r2SCAN+U run on Bi2MnHfO6 in R3 finished: calculated electronic band gap = 2.6 eV
HSE06 run on Al1 In1 Te2 in I4/mcm finished: calculated direct gap Eg^dir = 0.26 eV, calculated fundamental gap including spin–orbit effects = 0.18 eV